According to HISS, the NiSrO3 (001) surface (Pnma) (d_slab = 5.3 Å) has a computed E_gap of 1.9 eV.